DFT results

trigonal Ga2Pd2ScY [P-3m1, no. 164] was studied in r2SCAN+SOC, where its ΔEf equals -0.9 eV/atom.
Within PBEsol, NaAsS2 [C2/c] (remark: doubtful) is found to have a static εr of 35.
B19 AuTi martensite ((001) biaxial strain, ε = +0.5%) was studied in PBEsol, where its lowest zone-center optical phonon frequency (negative if imaginary) equals 75.91 cm⁻¹.
Within HSE06, tetragonal Ni2BaP2 [I4/mmm, no. 139] ((001) biaxial strain, ε = +2.4%) is found to have a lowest zone-center optical phonon frequency (negative if imaginary) of -78.24 cm⁻¹.
rhombohedral Ba2GeI6 [R-3m, no. 166] was studied in rVV10, where its electron effective mass m* equals 0.43 m_e.
TaNi5 [Cmmm] was studied in r2SCAN, where its volume equals 11 Å³ per atom.
Within PBEsol, rhombohedral Al2Ga2As3Sb [R3m, no. 160] is found to have an arithmetic mean of the Voigt and Reuss shear moduli of 37.14 GPa, a VRH Young's modulus of 93.62 GPa, an elastic tensor component C11 of 120.8 GPa, an elastic tensor component C12 of 40.95 GPa, an elastic tensor component C13 of 32.90 GPa and an elastic tensor component C33 of 130.5 GPa.
Within HSE06, tetragonal AgPt2Zr [I4/mmm, no. 139] is found to have a density of states within about 0.2 eV of the Fermi energy of 0.303 states/eV per atom, a Fermi-surface average of vF of 6.779 10⁵ m/s, an arithmetic mean of the Voigt and Reuss shear moduli of 83.47 GPa, a VRH Young's modulus of 219.3 GPa, an elastic tensor component C11 of 258.6 GPa and an elastic tensor component C12 of 154.8 GPa.
Within PBEsol, tetragonal AuRh2Zr [P4/mmm, no. 123] (in the ZrRh2Cu lattice) is found to have a lowest zone-center optical phonon frequency (negative if imaginary) of 151.0 cm⁻¹.
hexagonal VNbN2 [P-6, no. 174] was studied in PBEsol, where its ΔEf equals -1.3 eV/atom.
Within PBEsol, In5GaP2Sb4 [Cm] is found to have a ΔEf of -0.1 eV/atom.
rhombohedral Ni4PdCu3 [R-3m, no. 166] was studied in MACE-MPA-0 (machine-learned potential), where its elastic tensor component C44 equals 58.86 GPa, its ω_max(Γ) of the simulation cell equals 278.4 cm⁻¹, its ΔH_mix relative to PdNi (R-3m) and CuNi (R-3m) equals -3.881 meV atom⁻¹, its Hill-averaged Poisson ratio equals 0.309, its longitudinal acoustic velocity (polycrystalline average) equals 5.294 km s⁻¹ and its isotropic aggregate VS equals 2.784 km s⁻¹.
Within PBEsol, tetragonal Fe2Pt5Ni [I4/mmm, no. 139] is found to have a density of states within about 0.2 eV of the Fermi energy of 1.054 states/eV per atom, a spin polarization near the Fermi level of -51.93 % and a highest spin moment of any atom of 3.183 Bohr magnetons.
Within SevenNet-0 (machine-learned potential), tetragonal PbAuNi2 [P4/mmm, no. 123] (remark: without LO-TO splitting) is found to have a maximum zone-center phonon frequency (no LO-TO splitting) of 164 cm⁻¹.
trigonal Sn2Ge7Si3 [P3m1, no. 156] was studied in r2SCAN+rVV10, where its ΔEf equals 0.1 eV/atom.
Within PBEsol+SOC, cubic RhAuMnHf [F-43m, no. 216] is found to have a density of states within about 0.2 eV of the Fermi energy of 0.730 states/eV per atom, a highest spin moment of any atom of 3.838 Bohr magnetons and a max. abs. orbital moment on a single atom of 0.027 Bohr magnetons.
cubic InIrFeHf [F-43m, no. 216] was studied in SOGGA, where its density of states within about 0.2 eV of the Fermi energy equals 0.248 states/eV per atom and its Fermi-surface average of vF equals 2.490 10⁵ m/s.
Within r2SCAN, monoclinic bismuth orthotantalate [P2/c, no. 13] is found to have a static εr of 49. When BiTaO4 (phase not stated) is measured, the static permittivity is 43.5 (ceramic, at microwave frequency).
Within PBEsol, tetragonal Sn2Ir [P42/mnm, no. 136] is found to have a density of states within about 0.2 eV of the Fermi energy of 0.355 states/eV per atom and a total energy with respect to the Fm-3m structure of 120.6 meV atom⁻¹.
Within r2SCAN+rVV10, triclinic ordered Sn0.25Ge0.75O [P1, no. 1] (+2.25% (001) biaxial strain, out-of-plane dimension fixed) is found to have a theoretical bandgap energy of 1.9 eV.
Within HSE06, D0a Cu3Ti is found to have a volume of 13 Å³ per atom.
Within SevenNet-0 (machine-learned potential), tetragonal MoTi2Mg [P4/mmm, no. 123] (remark: doubtful: it relaxed to a cell whose proportions differ from the given one's by over 8%) is found to have a lowest zone-center optical phonon frequency (negative if imaginary) of 105.3 cm⁻¹.
CdSrICl3 [R3m] was studied in PET-OMat-S (machine-learned potential) (remark: doubtful: it relaxed to a cell whose proportions differ from the given one's by over 8%), where its bulk modulus B equals 14 GPa.
Within r2SCAN+SOC, tetragonal In5ZnY [P4/mmm, no. 123] is found to have a ΔEf of -0.3 eV/atom.